[RPBE//r2SCAN+rVV10] Br-covered Ag(111) at a coverage of 3.5 Br atoms/nm², starting from the clean surface, 0.86 nm² surface cell (remark: r2SCAN+rVV10 missed its lab check on level shifts): work function = 5.09 eV, change in work function from the unmodified surface = 0.83 eV